| Formula | Space group | Functional | Minimum first-shell distance around S [Å] | First-shell S bond distance (max.) [Å] |
|---|---|---|---|---|
| In2Sb2S3Te3 | P2/m, No. 10 | r²SCAN+D3(BJ) | 2.528 | 3.113 |
| C24H16S2 | P21, No. 4 | rVV10 | 1.746 | 1.775 |
| W2ReS4Se2 | Cm | r²SCAN+D3(BJ) | 2.374 | 2.414 |
| ZnCdHg3S2Te3 | Pm, No. 6 | DFT (r2SCAN) | 2.323 | 2.721 |
| Hf2ReS3Se3 | Cm | r²SCAN+D3(BJ) | 2.423 | 2.603 |
| Hf3SSe3Te2 | Cm, No. 8 | r²SCAN+D3(BJ) | 2.521 | 2.531 |